Computed values

crystal & space group & method & width of hyperbolic range [eV] & mean interband ε2 from 800 to 2500 nm \\
\hline
SrCaRh2In4 & Amm2, orthorhombic & r²SCAN & 0.00 & 29 \\
Ca3Ag11 & Immm & r²SCAN & 0.00 & 40 \\
Sc6Pd5Al & Cmmm & r²SCAN & 0.00 & 26 \\
CaHfIr2 & P4/mmm, tetragonal & r²SCAN & 0.00 & 38 \\
Y2Pd2Zn15 & R-3m, rhombohedral & r²SCAN & 0.00 & 58 \\
Au3Ga2Bi & Pmmn, orthorhombic & r²SCAN & 0.00 & 58 \\
PaSe5 & Cmcm, orthorhombic & r2SCAN+rVV10 & 0.26 & 5.5 \\
Ni3Ga2Al2 & R-3m & r²SCAN & 0.00 & 28 \\